DFT (r2SCAN) gives Rh2Al3 (space group P-3m1) an E_form of -0.9 eV/atom.
r²SCAN+U gives NaV4O8 (space group Cm) an E_form of -2.4 eV/atom.
DFT (r2SCAN) predicts that CdMn2Te4 (space group Imma) has an E_form of -0.4 eV/atom.
DFT (r2SCAN) predicts that Cs2AuAs (space group P3121) has an E_form of -0.6 eV/atom.
DFT (r2SCAN) predicts that Na2Sn3 (space group P4132) has an E_form of -0.1 eV/atom.
DFT (r2SCAN) gives Cs3ZnP2H (space group Cm) an E_form of -0.4 eV/atom.
r²SCAN+U gives spinel monocalcium ferrite an E_form of -2.1 eV/atom. When CaFe2O4 (Pnma) is measured, the formation enthalpy is -363.37 kcal/mol (298 K).
DFT (r2SCAN) predicts that ScHfTi (space group Pmmn) has an E_form of 0.0 eV/atom.
DFT (r2SCAN) predicts that GdCo2Ni4Si4 (space group C2/m) has an E_form of -0.4 eV/atom.
DFT (r2SCAN) gives ThPtPb (space group F-43m) an E_form of -1.0 eV/atom.
r²SCAN+rVV10 predicts that Hg3SbF6 (space group P-31m) has an E_form of -1.8 eV/atom.
DFT (PBE) gives Nb4C2Te3 (space group P-6m2) an E_form of -0.4 eV/atom.
DFT (r2SCAN) gives Na2Fe5O8 (space group P-4) an E_form of -1.6 eV/atom.
r²SCAN+U predicts that CdMnO2 (space group R-3m) has an E_form of -1.6 eV/atom.
DFT (r2SCAN) gives NiCoF6 (space group R-3) an E_form of -2.0 eV/atom.
r²SCAN+rVV10 gives BaP2 (space group C2221) an E_form of -1.0 eV/atom.